First-principles data

| Crystal | Symmetry | System | Theory | Result |
|---|---|---|---|---|
| Na2Nb2Se3S | P3m1 | neutral Na vacancy (next to 3 S and 3 Se), 32-atom cell | HSE12 | calculated widest band gap in the vicinity of the Fermi level 0.879 eV; calculated HOMO-LUMO gap 0.000 eV |
| orthorhombic SrAuIn | Pnma | - | r2SCAN+SOC | DOS near EF (about ±0.4 eV) 0.462 states/eV per atom |
| La8As5S3 | R-3m | - | DFT (LDA) | atomic volume 27 Å³ per atom |
| tetragonal LiAg4Zn4 | I4/mmm | - | DFT-r2SCAN | DOS near EF (about ±0.4 eV) 0.251 states/eV per atom |